First-principles data

HSE gives v_{Ga}–Sn_{Ga} in zinc-blende gallium arsenide (charge -1, spin 1/2, about C1 symmetry, nucleus: As with 4 Ga at 2.45 to 2.48 Å, 4.07 Å from the atom with the most spin, the higher in isotropic coupling's size of 2 such) (remark: probably depends on the cell's size; sensitive to the k-mesh) a quadrupole coupling eQVzz/h of ⁷⁵As of 13.2 MHz, a field-gradient asymmetry η of 0.56, a net spin on the atom (in its Voronoi cell) of 0.047 electrons, a net s spin on the atom (in its PAW sphere) of 0.001 electrons and a net p spin on the atom (in its PAW sphere) of 0.028 electrons. HSE gives Cl_{C}–As_{Si} in 4H-silicon carbide (P6₃mc) (4H polytype, charge +1, spin 1/2, on the hexagonal site of C and the hexagonal site of Si, about Cs symmetry, nucleus: As with 3 C at 1.91 Å and 3 Si at 2.51 Å, part of the defect, 4.23 Å from the atom with the most spin) a quadrupole coupling eQVzz/h of ⁷⁵As of -211 MHz, a field-gradient asymmetry η of 0.04 and a net spin on the atom (in its Voronoi cell) of 0.001 electrons.